At the r2SCAN meta-GGA level, orthorhombic BiReO4 in Cmcm shows a mass per unit volume of 9.57 g/cm^3, an E_compound − E_competing phases of 3 meV/atom, an atomisation energy per atom of 5.11 eV per atom and a Fermi-level density of states of 0.16 per eV per atom.
At the r2SCAN+rVV10 level, hexagonal TlBiZr2Cl4 in P-6m2 shows a mass per unit volume of 6.09 g/cm^3, an E_compound − E_competing phases of 162 meV/atom, an atomisation energy per atom of 4.14 eV per atom and a Fermi-level density of states of 0.34 per eV per atom.
According to r2SCAN meta-GGA, hexagonal BaCuAg in P-6m2 has a mass per unit volume of 6.26 g/cm^3, an E_compound − E_competing phases of 54 meV/atom, an atomisation energy per atom of 3.06 eV per atom and a Fermi-level density of states of 0.38 per eV per atom.
At the r2SCAN+rVV10 level, TlSe-type thallium indium disulfide shows a mass per unit volume of 6.28 g/cm^3 and an E_compound − E_competing phases of 30 meV/atom.
According to r2SCAN meta-GGA, tetragonal ScBe2C2 in I4/mmm has a mass per unit volume of 3.42 g/cm^3, an atomisation energy per atom of 5.56 eV per atom and a Fermi-level density of states of 0.278 per eV per atom.
At the r2SCAN+rVV10 level, NbO2I in Ama2 shows a mass per unit volume of 5.42 g/cm^3, an E_compound − E_competing phases of -20 meV/atom and an atomisation energy per atom of 5.71 eV per atom.
According to DFT-LDA, monoclinic RhTe3 in C2/m has a mass per unit volume of 8.05 g/cm^3 and a Fermi-level density of states of 0.31 per eV per atom.
According to r2SCAN meta-GGA, trigonal HfNb3GaC3 in P3m1 has a mass per unit volume of 8.86 g/cm^3, an atomisation energy per atom of 7.13 eV per atom and a Fermi-level density of states of 0.096 per eV per atom.
At the r2SCAN+rVV10 level, triclinic Ga4P4Se3S13 in P1 shows a mass per unit volume of 3.21 g/cm^3, an E_compound − E_competing phases of 2 meV/atom and an atomisation energy per atom of 3.59 eV per atom.
At the r2SCAN meta-GGA level, hexagonal La2CuPaO6 in P6_3/mmc shows a mass per unit volume of 7.03 g/cm^3, an E_compound − E_competing phases of 4 meV/atom and an atomisation energy per atom of 6.91 eV per atom.
According to r2SCAN meta-GGA, tetragonal CsZnTaTe4 in I-4 has a mass per unit volume of 5.41 g/cm^3, an E_compound − E_competing phases of 30 meV/atom and an atomisation energy per atom of 3.41 eV per atom.
At the r2SCAN meta-GGA level, Sr2Hg in I4/mmm shows a mass per unit volume of 5.34 g/cm^3, an E_compound − E_competing phases of -7 meV/atom, an atomisation energy per atom of 1.77 eV per atom and a Fermi-level density of states of 0.69 per eV per atom.